Calculated properties

Formula & Space group & System & Functional & Remark & Result \\
\hline
gaseous RuBr(CO)4 & - & name: bromotetracarbonylruthenium & ωB97M-V//ωB97X-D3(BJ) & - & ruthenium 4d content of the orbital vacated by vertical electron removal 43 %; carbon 2p content of the orbital vacated by vertical electron removal 18 %; carbon 2s content of the orbital vacated by vertical electron removal 13 %; bromine 4p content of the orbital vacated by vertical electron removal 11 %; oxygen 2p content of the orbital vacated by vertical electron removal 8 %; fraction of the vertically ionized orbital outside the occupied free-atom shells 5 % \\
CH3C(CH2)NH2 adsorption on Ni-terminated δ-Ni2Si(100), axes ordered b < a < c & - & - & detailed balance with unit sticking on optB88-vdW//rev-vdW-DF2 & the same calculation in rev-vdW-DF2 missed its lab check on binding energies & log10 of the rate constant for desorption in s⁻¹ at 200 °C -0.6; log10 of the rate constant for desorption in s⁻¹ at 300 °C 2.6; log10 of the rate constant for desorption in s⁻¹ at 400 °C 4.9 \\
OH-terminated amorphous SiO2 (4.1 OH nm⁻²) & - & reaction [C7H17NO2Si]H* + MoCl5 → [C7H17NO2Si]MoCl4* + HCl at a full inhibitor layer of (3-aminopropyl)triethoxysilane (bound by APTES + H* → SiC7H18NO2* + C2H6O; 1.4 per nm²), less one molecule per cell,, 1.45 nm² supercell & rev-vdW-DF2//r2SCAN+rVV10 & not checked against measurements; one patch of a glass that a learned potential made; the separated products may be too high; the slab has a lower form & overall energy change of reaction from isolated reactants to isolated products 0.04 eV \\
monoclinic HfO2 & - & P(O), charge 0, spin 1/2, on the O site with 3 Hf at a mean 2.08 Å, about C1 symmetry, nucleus: P with 4 Hf at 2.42 to 2.78 Å and 3 O at 2.59 to 2.76 Å, part of the defect and with the most spin & PBEsol on HSE06 geometries & this charge is never the stable one & local spin population from Voronoi analysis 0.564 electrons \\
Cu (111), bare & - & RuO4 adsorbed on a full inhibitor layer of butanethiol (bound by BuSH → C4H9S* + ½ H2; 6.1 per nm²), less one molecule per cell,, 1.48 nm² supercell & transition-state theory on optB88-vdW//r2SCAN+rVV10 & not checked against measurements; its electronic state is in doubt; with estimated vibrations & Arrhenius activation energy of molecular desorption at 250 °C 2.55 eV; log10 of the rate constant for non-dissociative desorption in s⁻¹ at 150 °C -13.4; log10 of the rate constant for non-dissociative desorption in s⁻¹ at 250 °C -7.6; log10 of the rate constant for non-dissociative desorption in s⁻¹ at 350 °C -3.6 \\
Si(100)-(2×1), with one F on each dimer atom & - & one impact of a neutral 15 eV Ar atom, incident along the normal, aimed at a point 0.1 Å from the highest atom, which is F, on a line that passes 0.11 Å from F 1.5 Å above the top and 0.60 Å from Si at the top, slab at 0 K, depths below the host's highest atom, negative above it & r2SCAN molecular dynamics & one trajectory, not a mean & distance from the projectile to the nearest atom at 111.6 fs 3.23 Å; distance from the projectile to the nearest atom at 153.6 fs 2.95 Å; distance from the projectile to the nearest atom at 237.6 fs 3.01 Å; distance from the projectile to the nearest atom at 279.6 fs 2.67 Å; distance from the projectile to the nearest atom at 321.6 fs 2.93 Å; distance from the projectile to the nearest atom at 399.6 fs 3.55 Å \\
wurtzite BeO & P63mc & S on O's site, neutral & HSE06 & - & S-Be bond length (3 nearest Be atoms) 1.90 Å; k_stretch(S–Be) for the 3 nearest Be atoms 12.7 eV/Å²; S–Be distance (4th nearest Be atom) 1.93 Å; bond-stretching force constant k between S and its 4th closest Be atom 10.6 eV/Å² \\
the gas-phase dissociative electron attachment e⁻ + SiF2(SMe) → SiF(SMe) + F⁻ & - & - & B2GP-PLYP-D3(BJ)//ωB97X-D3(BJ) & not checked against measurements & reaction threshold energy from thermochemistry at 0 K 1.28 eV \\
the reaction RhCp(CO)2(g) + 12 H2O(g) → Rh(s) + 7 CO2(g) + 29/2 H2(g) & - & - & optB88-vdW//rev-vdW-DF2 & this method missed its lab check, putting depositions too far uphill & reaction energy without zero-point or thermal corrections 3.13 eV; ΔG at 200 °C with each gas at 1 bar -3.39 eV; ΔG at 300 °C with each gas at 1 bar -4.23 eV; ΔG at 400 °C with each gas at 1 bar -5.11 eV \\
the gas-phase reaction SiF3(dmp) → SiF3 + dmp & - & dmp: 3-dimethylaminopropyl & a collision-limit estimate on r2SCAN-D4//PBE0-D3(BJ) & not checked against measurements & log10 of the upper limit to the high-pressure-limit rate constant (s⁻¹) at 200 °C -22.7; log10 of the upper limit to the high-pressure-limit rate constant (s⁻¹) at 300 °C -15.1; log10 of the upper limit to the high-pressure-limit rate constant (s⁻¹) at 400 °C -9.7 \\
amorphous SiOₓ with x = 1.75 (modelled as Si40O70) & - & reaction Si-Si + H2O → Si-OH + H-Si of one molecule with one Si-Si bond, at one 2.35 Å bond picked for a low product and as typical, with the attacked Si bonded to 3 O and 1 Si, and the leaving Si to 3 O and 1 Si at angles of 102°, 103° and 132° to the bond & transition-state theory on r2SCAN+rVV10 & not checked against measurements; the glass is a bond-switching model; other bonds change too; may be several orders of magnitude too high; no tunnelling or back reaction & log10 rate coefficient (s⁻¹, molecule already at the bond, 25 °C) -27.1; log10 per-bond rate (s⁻¹, equilibrated with 1 bar of gas, 25 °C) -27.1 \\
bare rutile TiO2(110) & - & reaction HfCl4 → HfCl3* + Cl* (dissociative adsorption), 1.15 nm² surface cell & RPBE//r2SCAN+rVV10 & r2SCAN+rVV10 missed its lab check on barriers; sensitive to the slab's thickness & ΔE‡ (from the adsorbed state) -0.27 eV; TS energy vs. separated reactants -0.21 eV; backward reaction barrier 0.01 eV; overall reaction barrier, maximum energy rise from any state to a subsequent state 0.05 eV \\
CO-covered Si/Ti-terminated C54-TiSi2(131) (a < b < c setting) & - & surface cell area 1.11 nm² & harmonic free energies on rev-vdW-DF2 & not checked against measurements; rough, and ignores reactions & equilibrium surface coverage at 200 °C under 10 Pa of CO 7.2 per nm²; equilibrium surface coverage at 300 °C under 10 Pa of CO 0.9 per nm²; equilibrium surface coverage at 400 °C under 10 Pa of CO 0.9 per nm² \\
TaB2 & P6/mmm & H migration by the interstitial mechanism, no tunneling, in the slowest direction, along [001] & r2SCAN+rVV10 + harmonic transition-state theory on rescaled r2SCAN geometries and vibrations & not checked against measurements; the real crystal is probably full of vacancies, unlike this ideal one; most of the impurity would be trapped at vacancies, so a measured diffusivity would be lower & log10 diffusivity (m²/s, T = 100 °C) -21.9; log10 diffusivity (m²/s, T = 400 °C) -14.7; log10 diffusivity (m²/s, T = 800 °C) -11.3; diffusion activation energy Q (from the slope of the Arrhenius plot at 400 °C) 1.20 eV; log10 D_0 (D_0 in m²/s, T = 400 °C) -5.7 \\
the reaction SiH3N(C(CH3)(NCH(CH3)2))(CH(CH3)2)* → iPr-amd* + SiH3* on Co(0001) & - & iPr-amd: N,N'-diisopropylacetamidinate & harmonic transition-state theory on optB88-vdW//rev-vdW-DF2 & the same calculation in rev-vdW-DF2 missed its lab check on barriers; the path may rise further; it probably has a faster way to split; only an estimate, as no saddle converged; further bonds break past the saddle & log10 of the forward rate coefficient in s⁻¹ at 200 °C 7.9; log10 of the forward rate coefficient in s⁻¹ at 300 °C 8.4; log10 of the forward rate coefficient in s⁻¹ at 400 °C 8.8; 300 °C reverse rate constant per site at unit coverages, log10(k/s⁻¹) -7.5; log10 of the reactive sticking coefficient at 300 °C -3.2 \\
single Ta adatom on hydroxylated α-Al2O3(0001), with 15.3 bridging OH per nm² & - & no reaction with the surface & r2SCAN+rVV10 & this method missed its lab check; rests on an intact structure that is metastable against reacting with the surface & energy required to remove the adatom from the surface to vacuum as a free atom 1.50 eV \\
a-In–Ga–Zn–O with cation ratio In:Ga:Zn = 1:4:1 & - & O atom (bonded to 1 In and 2 Ga; 3.56 Å from the defect) at interstitial H (charge -1; as H on metal; nearest metals Ga at 1.6 Å, Ga at 2.9 Å, Ga at 3.1 Å, In at 3.2 Å and In at 3.2 Å) & r2SCAN & such values missed their lab check; a learned potential made the glass; usually not the lowest form at this charge; includes a lasting rearrangement of the glass & ¹⁷O C_Q 4.42 MHz; EFG tensor asymmetry 0.56 \\
SiH3(ads) → SiH2(ads) + H(ads) on Si-terminated PtSi(011) (axes b < a < c) & - & - & optB88-vdW//rev-vdW-DF2 & the same calculation in rev-vdW-DF2 missed its lab check; the saddle has no imaginary mode on a rigid slab & forward barrier E_a,fwd, referenced to the adsorbed reactant 0.81 eV \\
C & Fd-3m & (Ge(C) + O(C)) complex, lowest-energy configuration for each charge state & HSE06 & - & change in defect formation energy at -1.5% volumetric strain under hydrostatic deformation, charge state +1, Fermi level at the VBM 569 meV; change in defect formation energy at +1.5% volumetric strain under hydrostatic deformation, charge state +1, Fermi level at the VBM -557 meV; ΔE_f at -2% biaxial strain in the (001) plane, lowest-energy defect orientation, q = +1, E_F = E_VBM 1218 meV; ΔE_f at +2% biaxial strain in the (001) plane, lowest-energy defect orientation, q = +1, E_F = E_VBM -1174 meV; change in defect formation energy at -1% strain under uniaxial stress along [110] for charge state +1, most favorable orientation, Fermi level at the VBM 303 meV; change in defect formation energy at +1% strain under uniaxial stress along [110] for charge state +1, most favorable orientation, Fermi level at the VBM -397 meV \\
4H-SiC & - & (F(C) + V(C)) complex, 4H structure, charge state -1, at the carbon site coordinated by 4 silicon atoms at 1.89 Å & r2SCAN & such values missed their lab check & initial-state shift in C 1s core-electron binding energy (ΔCEBE) from its perfect-crystal value, for a single atom 4.5 Å from the defect center -0.01 eV \\
transition state of the first step in aqueous-phase Si-N cleavage of the SiCN model compound Si(NH2)3-NHSi(CH3)3 by H2O & - & 3 further explicit waters, in pure water, associative path; at this point: Si-O forms & ωB97M-V/SMD//B3LYP-D4 & - & Wiberg bond order (WBO) of the silicon–nitrogen bond to the leaving group 0.79; intrinsic atomic orbital (IAO) charge on the Si center 1.73 e; IAO charge on the leaving N -1.18 e; bond order (Wiberg) of the nascent Si–O bond 0.16 \\
the gas-phase oxidative addition CuCp + H2 → CuH2Cp & - & - & PW6B95-D3(BJ) on a saddle from the learned potential OrbMol-v2 & not checked against measurements; DFT didn't confirm this saddle & transition-state electronic energy relative to the separated reactants (triplet path) 269.5 kJ/mol \\
ZnInGaO4 & R3m & Be on Zn's site, in the growth that favours it most, with chemical potentials relative to the elements of -4.85 eV for Be and -2.18 eV for Zn & r2SCAN with HSE06 band edges & not checked against measurements & ΔE_f(q = +2) with the Fermi energy at the VBM 0.29 eV; ΔE_f(q = 0) with the Fermi energy at the VBM 0.92 eV; formation energy with the Fermi level at midgap 0.92 eV \\
fcc Cu(111) / Pnma Ru2Si(010) junction & - & lower crystal first, 20:3 ratio of surface cells, max. strain 1.8%, 2° between close-packed directions of adjacent crystals & RPBE & the same calculation in r2SCAN missed its lab check; an idealized interface & work of adhesion of Ru2Si on Cu 2.18 J/m^2 \\